DFT results

ZnCd4Se2Te3 [Cm] by DFT (r2SCAN) -> theoretical band gap 0.81 eV
monoclinic ordered Mo0.25W0.75Pt2 [C2/m, No. 12] by DFT (r2SCAN) -> theoretical band gap 0.00 eV
tetragonal Fe3Co2Ni intermetallic [P4mm, No. 99], (110) surface, t_film = 6.9 Å by HISS -> theoretical band gap 0.00 eV
Ti2Pd3 [Cmcm], (100) surface, 21.1 Å film by vdW-DF2 -> theoretical band gap 0.00 eV